Task: estimate the HSE result for the (100) surface of Cu2ZnO3 in Pmmn (5.9 Å film) (remark: doubtful: it includes the strain energy of another functional's geometry).
Answer: γ_surf 0.9 J m⁻²

Q: What does BEEF-vdW give for the (11-20) facet of W₂C in P-31m, trigonal (thickness t = 5.2 Å) (remark: doubtful: it includes the strain energy of another functional's geometry)?
A: The γ_surf is 3.3 J m⁻².

Task: estimate the GGA-PBEsol result for the (11-20) facet of NiCuSb₂ in P-3m1, trigonal (thickness t = 14.2 Å).
Answer: γ_surf 1.0 J m⁻²

Q: What does r²SCAN give for the (0001) surface of Co3Al4 in R-3m (12.8 Å film)?
A: The γ_surf is 1.8 J m⁻².

Q: What does r²SCAN give for the (100) facet of AlZrTaO₆ in P4₂nm, tetragonal (thickness t = 4.7 Å)?
A: The γ_surf is 1.3 J m⁻².

Task: estimate the vdW-DF3-opt2 result for the (100) surface of Ba2Au2Sn in Immm (9.5 Å film) (remark: doubtful: it includes the strain energy of another functional's geometry).
Answer: γ_surf 0.7 J m⁻²

Task: estimate the GGA-PBEsol result for the (100) facet of Co₂PtNi₃Al₆ in P2/m, monoclinic (thickness t = 6.1 Å).
Answer: γ_surf 1.9 J m⁻²

Q: What does HSE give for the (11-20) facet of PtB in P-3m1, trigonal (thickness t = 7.7 Å) (remark: doubtful: it includes the strain energy of another functional's geometry)?
A: The γ_surf is 2.0 J m⁻².

Q: What does PET-OMat-S (machine-learned potential) give for the (100) facet of NbW₈ in I4/mmm, tetragonal (thickness t = 9.5 Å)?
A: The γ_surf is 3.9 J m⁻².

Q: What does GGA-PBEsol give for the (100) facet of Hf₃RhCo₂ in Cmmm, orthorhombic (thickness t = 9.0 Å)?
A: The γ_surf is 1.7 J m⁻².

Task: estimate the optB88-vdW result for the (100) facet of PdCrO₄ in I4₁md, tetragonal (thickness t = 9.5 Å) (remark: doubtful: it includes the strain energy of another functional's geometry).
Answer: γ_surf 0.7 J m⁻²

Task: estimate the GGA-PBEsol result for the (010) facet of Mn₃ReO₆ in P2₁/c, monoclinic (thickness t = 7.8 Å) (remark: not the ground state; doubtful).
Answer: γ_surf 1.1 J m⁻²

Q: What does WC give for the (001) facet of Pd₇Cu₄In in P-1, triclinic (thickness t = 6.6 Å) (remark: doubtful: it includes the strain energy of another functional's geometry)?
A: The γ_surf is 1.8 J m⁻².

Task: estimate the HSE result for the (100) surface of Zr4TiIn3 in I4/mmm (6.5 Å film) (remark: doubtful: it includes the strain energy of another functional's geometry).
Answer: γ_surf 1.6 J m⁻²

Task: estimate the PET-OMat-S (machine-learned potential) result for the (11-20) facet of MgPbSSe in P-6m2, hexagonal (thickness t = 10.0 Å).
Answer: γ_surf 0.4 J m⁻²

Q: What does optB88-vdW give for the (101) facet of Zr₄RuRh in P4/mmm, tetragonal (thickness t = 6.2 Å) (remark: doubtful: it includes the strain energy of another functional's geometry)?
A: The γ_surf is 2.0 J m⁻².

Task: estimate the r²SCAN result for the (101) facet of Zr₅Al₃ in I4/mcm, tetragonal (thickness t = 4.8 Å).
Answer: γ_surf 1.7 J m⁻²

Task: estimate the GGA-PBEsol result for the (10-10) facet of IrCo₂NiGa₄ in R-3m, rhombohedral (thickness t = 3.6 Å).
Answer: γ_surf 1.8 J m⁻²

Q: What does HSE give for the (110) facet of Hf₄PdCu in P4/mmm, tetragonal (thickness t = 6.7 Å) (remark: doubtful: it includes the strain energy of another functional's geometry)?
A: The γ_surf is 2.0 J m⁻².

Task: estimate the PET-OMat-S (machine-learned potential) result for the (10-10) facet of Pt₅Al in P-62m, hexagonal (thickness t = 8.3 Å).
Answer: γ_surf 1.7 J m⁻²

Q: What does PET-OMat-S (machine-learned potential) give for the (100) surface of Zr2Co2Al in P4/mbm (10.3 Å film)?
A: The γ_surf is 1.8 J m⁻².

Q: What does HISS+SOC give for the (110) facet of TaNi₂Al₃ in P4/mmm, tetragonal (thickness t = 4.0 Å) (remark: doubtful: it includes the strain energy of another functional's geometry)?
A: The γ_surf is 2.0 J m⁻².

Q: What does r²SCAN give for the (11-20) surface of KNaCu2Te2 in P-3m1 (11.0 Å film)?
A: The γ_surf is 0.4 J m⁻².

Task: estimate the LAK result for the (10-10) facet of MgCd₂Zn₃S₆ in P31m, trigonal (thickness t = 11.7 Å) (remark: doubtful: it includes the strain energy of another functional's geometry).
Answer: γ_surf 0.5 J m⁻²

Task: estimate the GGA-PBEsol result for the (11-20) facet of Pb₂SnSSe₂ in P-3m1, trigonal (thickness t = 8.5 Å).
Answer: γ_surf 0.3 J m⁻²

Q: What does HSE give for the (100) facet of CaRu₂C₂ in I4/mmm, tetragonal (thickness t = 5.7 Å) (remark: doubtful: it includes the strain energy of another functional's geometry)?
A: The γ_surf is 1.5 J m⁻².

Q: What does HSE give for the (100) surface of KLi2F3 in I4/mmm (7.5 Å film)?
A: The γ_surf is 0.4 J m⁻².

Q: What does BEEF-vdW give for the (001) facet of RbNaCdO₂ in C2/c, monoclinic (thickness t = 9.6 Å) (remark: doubtful: it includes the strain energy of another functional's geometry)?
A: The γ_surf is 0.4 J m⁻².

Task: estimate the HISS result for the (100) facet of CaPbO₃ in Pnma, orthorhombic (thickness t = 5.9 Å) (remark: doubtful: it includes the strain energy of another functional's geometry).
Answer: γ_surf 1.0 J m⁻²

Q: What does HSE12 give for the (11-20) facet of K₄ZnSb₂ in R-3m, rhombohedral (thickness t = 5.9 Å) (remark: doubtful: it includes the strain energy of another functional's geometry)?
A: The γ_surf is 0.2 J m⁻².

Task: estimate the r²SCAN result for the (100) facet of YRh₂B₂C in I4/mmm, tetragonal (thickness t = 7.5 Å).
Answer: γ_surf 2.0 J m⁻²

Task: estimate the HSE result for the (110) facet of MnCo₅Ga₄ in P4/mmm, tetragonal (thickness t = 8.0 Å) (remark: doubtful: it includes the strain energy of another functional's geometry).
Answer: γ_surf 1.0 J m⁻²